Calculated properties

- adsorbed Pd monomer on clean α-Al2O3(0001): r2SCAN+rVV10 distance to the nearest O atom (at the easiest hop's saddle) 2.16 Å, height above the clean surface's outermost atom (at the easiest hop's saddle) 1.83 Å, Bader charge (at the easiest hop's saddle) -0.04 e, magnitude of its Hirshfeld spin moment (at the easiest hop's saddle) 0.00 μB
- tetragonal (P42/nmc) HfO2 with Sr on 6.25% of the cation sites and compensating vacancies on 3.12% of the O sites, clamped to the polar phase's (111) plane at +2% biaxial strain, in its own lowest orientation, one quasi-random Hf30Sr2O62 cell: r2SCAN+rVV10 (remark: this method missed its lab check; the polar phase is strongly distorted; the tetragonal cell is distorted, and is tetragonal only on average) energy relative to the polar Pca21 film -13.6 meV per formula unit
- Si(100)-(2×1):Br with one Br per dimer atom, etch step (*Si)2(*SiBr)SiBr + NH3(g) → (*Si)2(*SiBr)Si(NH2) + HBr(g) (NH3 replacing Br), 1.18 nm² cell: RPBE//r2SCAN+rVV10 (remark: r2SCAN+rVV10 missed its lab check on barriers) activation barrier (from the adsorbed state) 0.85 eV, transition-state energy (relative to the separated reactants) 0.92 eV, reverse barrier (from the adsorbed products) 0.47 eV, overall barrier (largest rise from any state to a later one, desorption included) 0.92 eV
- amorphous oxide of In and Ga in the atomic ratio 1:5, O atom (bonded to 1 In and 2 Ga at 1.82 to 2.13 Å), defect-free, quenched sample 4: LAK on r2SCAN geometries (remark: such values missed their lab check; a learned potential made the glass) quadrupole coupling C_Q of ¹⁷O 4.68 MHz
- 4H-SiC, carbon vacancy adjacent to silicon-site scandium, 4H polytype, charge +1, on the C site with 4 Si at 1.88 to 1.90 Å and the Si site with 4 C at 1.88 to 1.89 Å, atom: C with 3 Si at 1.84 to 1.85 Å and 1 Sc at 2.17 Å, 2.2 Å from the defect: r2SCAN meta-GGA (remark: the vacancy's electrons may be shared out unevenly) Bader charge of C (ground state) -2.62 e, change in the Bader charge of C (from the perfect crystal) 0.11 e
- surface obtained by adding 4.6 F atoms per nm² to bare Cu(111), recoil ejection of Cu from the surface, kick along the outward normal to the Cu atom, which has 9 Cu-Cu and 1 Cu-F bonds to the surface and lies 1.45 Å below the highest atom, 0.66 nm² cell at 0 K, one trajectory after a recoil of 5.57 eV: r2SCAN molecular dynamics (remark: may be off, as the trajectory didn't conserve energy well) force pulling the Cu back (at 14.14 fs) 1.61 eV/Å, force pulling the Cu back (at 26.02 fs) 1.55 eV/Å, force pulling the Cu back (at 41.41 fs) 1.38 eV/Å, force pulling the Cu back (at 58.52 fs) 1.64 eV/Å, force pulling the Cu back (at 77.91 fs) 1.51 eV/Å, force pulling the Cu back (at 100.79 fs) 1.14 eV/Å
- AlH2* + CuCl* → AlH2Cl* + Cu* step on the (001) facet of the η2 phase of CuAl with Al/Cu termination, Miller indices referred to axes b < c < a: rev-vdW-DF2 (remark: this method missed its lab check; the saddle is only one stage's, and another may be higher; DFT didn't follow the whole path) activation barrier from the separately adsorbed reactants 0.30 eV
- clean Mo(110), C atom (bonded to O and 3 C; C-O 1.44 Å, C-C 1.53 Å; one of 3 alike) of intact adsorbed Hf(OtBu)4, coverage 0.65 per nm²: PBEsol ΔSCF on r2SCAN+rVV10 geometries (remark: its lab check passed, but had no case like this) core-level C 1s binding energy (from the Fermi level, calibrated to one measured line) 286.83 eV
- NH3 adsorbate on Rh(211) precovered with ethylcyclopentadienyl at an areal density of 1.7 nm⁻², 1.78 nm² cell: RPBE//rev-vdW-DF2 (remark: the same calculation in rev-vdW-DF2 missed its lab check on clean surfaces; the clean surface's cell may differ in width) change in adsorption energy from the clean surface (positive if weaker) 0.28 eV
- alpha-quartz SiO2 (space group No. 154), silicon-site zirconium adjacent to silicon-site hafnium, charge +1, spin 1/2, about C1 symmetry, nucleus: Hf with 4 O at 1.90 to 2.08 Å, part of the defect, 2.08 Å from the atom with the most spin: r2SCAN on HSE06 geometries net spin on the atom (in its Voronoi cell) -0.006 electrons
- amorphous Si3N4 with 4.3 NH2 and 4.3 NH per nm², etch step (*N)SiF3 + HF(g) → *NH + SiF4(g) (HF breaking the last Si-N back bond, with a neighbouring group of the surface as the proton's relay; once the site has reacted with 2 HF), at the Si that starts bonded to F at 1.58, F at 1.58, F at 1.58 and N at 1.67 Å, whose 1.67 Å bond breaks, 1.16 nm² cell: transition-state theory on HSE06-D3(BJ)//r2SCAN+rVV10 (remark: r2SCAN+rVV10 missed its lab check on barriers; a higher saddle may lie on the way; its edge-sharing tetrahedra may be unusually reactive; one patch of a glass that a learned potential made; one site of one small amorphous model; the surface is metastable, as it has a lower form) log10 of the rate of crossing the barrier in s⁻¹ (from the gas at 1 Torr, per free site, 250 °C) -13.8, log10 of the rate of crossing the barrier in s⁻¹ (from the gas at 1 Torr, per free site, 600 °C) -7.2, log10 of the rate constant of crossing the barrier in s⁻¹ (from an intermediate, 25 °C) -28.8, log10 of the rate constant of crossing the barrier in s⁻¹ (from an intermediate, 250 °C) -10.8, log10 of the rate constant of crossing the barrier in s⁻¹ (from an intermediate, 600 °C) -1.2
- monoclinic ZrO2 (space group No. 14), zirconium-site bismuth, net spin 1 μB at charge 0 and 0 μB at charge -1: DD-r2SCAN (remark: one charge is never the lowest (negative U); the host also self-traps holes; such values missed their lab check) vertical emission energy if radiative (hole capture at charge -1) 1.34 eV, vertical photoionization energy (hole release from charge 0) 3.21 eV